Calculated properties

r2SCAN meta-GGA predicts that an O atom (bonded to 1 In and 2 Zn; 1.55 Å from the defect) at interstitial H (charge +1; as a hydroxyl; nearest metals Ga at 2.3 Å, Zn at 2.5 Å, Zn at 2.7 Å, In at 2.8 Å and In at 3.5 Å) in amorphous InGaZnO4 (cooled at 270 K/ps) (remark: not checked against measurements; a learned potential made the glass; includes a lasting rearrangement of the glass; without the cell's charged background, about 0.2 eV higher per unit of positive charge; with the core hole its sign may differ) has an O 1s BE shift (initial state only) vs. mean O BE of the defect-free film of -0.77 eV and an initial-state O 1s core-level binding energy shift relative to the same atom in the defect-free structure of 0.48 eV.